Calculated properties

r2SCAN on r2SCAN+rVV10 geometries predicts that a vacuum-separated Hf0.5Zr0.5O2 (101) slab containing 8 cation planes and constructed from the non-centrosymmetric orthorhombic structure (space group Pca2_1) (1×2 slab, polar along c, layer-by-layer Hf/Zr ordering, each 74 Å² cell carrying 1 added F⁻ on its positive face and 1 F in place of O on its negative face) (remark: not checked against measurements; includes the effect of the field from its faces' net charge) has an excess energy per surface area (mean of both faces, relative to the crystal and free HF and H2O at 0 K) of 1.437 J/m², an energy relative to the bulk monoclinic (P21/c) phase and free HF and H2O at 0 K of 467.3 meV per cation and an energy change from the bare film (per pair of charges put on the faces, taking up HF and giving off H2O, negative if favorable) of -4.720 eV.
r2SCAN+rVV10 gives a vacuum-separated HfO2 (011) slab containing 8 cation planes and constructed from the non-centrosymmetric orthorhombic structure (space group Pca2_1) (polar direction c, 37 Å² surface cell with 2 H⁺ attached to the negative face and 2 OH⁻ to the positive face) (remark: not checked against measurements; includes the effect of the field from its faces' net charge; it may have no barrier to the lower form; only metastable) an excess energy per surface area (mean of both faces, relative to the crystal and free H2O at 0 K) of 1.290 J/m², an energy relative to the bulk monoclinic (P21/c) phase and free H2O at 0 K of 418.6 meV per cation and an energy above the lowest structure found for this film of 30 meV per cation.
one-shot HSE06 on r2SCAN+rVV10 orbitals and geometries gives a free-standing (011) film of 16 cation layers cut from polar orthorhombic (Pca21) ZrO2 (polar axis c, bare, faces named by its polarization as cut) (remark: not checked against measurements; the film left that phase as it relaxed, and what it became depends on the search) an excess energy per surface area (mean of both faces, relative to the crystal) of 1.306 J/m² and an energy relative to the bulk monoclinic (P21/c) phase of 255.2 meV per cation.